DFT results

trigonal SnCdS2 [P-3m1] | r2SCAN meta-GGA (remark: doubtful) | theoretical band gap 0.4 eV
tetragonal MgZr2Mo [P4/mmm], (110) face, 4.8 Å thick film | DFT-LDA | electronic density of states near the Fermi level (within about 0.2 eV) 1.009 states/eV per atom
tetragonal ZrIr2Pt [P4/mmm], neutral V_Pt center, supercell of 32 atoms | vdW-DF | electronic density of states near the Fermi level (within about 0.4 eV) 0.645 states/eV per atom
rhombohedral LuY2Fe6Co3 [R-3m] | DFT (PBEsol) | theoretical band gap 0.0 eV
Ag2CuAl2 [R-3m], (10-11) surface, 4.9 Å film | HSE06 hybrid DFT | work function 4.3 eV
orthorhombic Ti3TaC3 [Cmcm] | r2SCAN meta-GGA | V/N 12 Å^3/atom
Ir3Si [I4/mcm] | r2SCAN meta-GGA | V/N 14 Å^3/atom
monoclinic Sb2OSSe [C2/m], atomically thin sheet, layer count 1 | r2SCAN+D3(BJ) | E_vac − E_CBM 3.3 eV
monoclinic Na3Tl2Br5 [C2/m], (100) face, 18.9 Å thick film | DFT (PBEsol) | theoretical min. direct gap 3.160 eV
orthorhombic ScTiN [Pnma] | vdW-DF-cx | electronic density of states near the Fermi level (within about 0.4 eV) 0.810 states/eV per atom
HgZn4Se2Te3 [R3m], (11-20) surface, 6.3 Å film | AM05 | E_vac − E_CBM 3.4 eV
monoclinic WSnS4 [C2/m], atomically thin sheet, 2 monolayers | rev-vdW-DF2 (remark: doubtful) | work function 6.1 eV
tetragonal SrB2C2 [I4/mcm] | DFT-LDA | theoretical band gap 0.3 eV
wolframite-type gallium orthoniobate, (010) face, 11.1 Å thick film | HSE06 hybrid DFT | theoretical band gap 4.4 eV
monoclinic Zr5Ni2 [C2/c] | SevenNet-0 (machine-learned potential) | G_Hill 9.63 GPa | E_Hill 28.05 GPa | ν (Hill average) 0.456 | longitudinal sound velocity v_l (polycrystalline) 4.187 km/s | transverse acoustic velocity v_T in polycrystalline form 1.187 km/s | Debye temperature from elastic wave velocities 148.7 K
monoclinic Sc4BBrCl4 [C2/m], (010) face, 3.6 Å thick film | HSE06 hybrid DFT (remark: doubtful: it includes the strain energy of another functional's geometry) | surface formation energy 0.7 J/m²
monoclinic AlPS4 (aluminium thiophosphate) [C2/m] | HSE06+D3 | average interlayer distance d 6.329 Å
tetragonal La2Pd4InSi3 [P-4m2] | DFT (PBEsol) | electronic density of states near the Fermi level (within about 0.4 eV) 0.574 states/eV per atom
tetragonal Cs2IrFCl5 [I4mm], (100) face, 14.2 Å thick film | HSE03 (remark: doubtful: this k-mesh is coarse for a metal) | E_vac − E_CBM 5.9 eV
orthorhombic CsPbI2Br [Cmc21] | rSCAN (remark: doubtful: it includes the strain energy of another functional's geometry) | CsPbI3–CsPbBr3 mixing energy (Cmcm endmembers as reference) 8.779 meV/atom
Cs4Mg2SnSi [Amm2] | PET-OMat-S (machine-learned potential) | V/N 46 Å^3/atom
La3Cu4Zn7 [C2/m], neutral Zn vacancy (next to 3 Cu and 5 Zn), 28-atom cell | WC | electronic density of states near the Fermi level (within about 0.4 eV) 0.605 states/eV per atom
monoclinic Rb2BaCd2S4 [C2/m] | r2SCAN meta-GGA | V/N 31 Å^3/atom
AgFeS2O8 [C2/m], neutral O interstitial, 36-atom cell | HISS (remark: not the ground state) | theoretical largest gap near E_F 3.618 eV | theoretical ε(lowest unoccupied) − ε(highest occupied) 3.618 eV | net spin magnetization integrated over the cell 15 Bohr magnetons | largest atomic spin magnetic moment 4.278 Bohr magnetons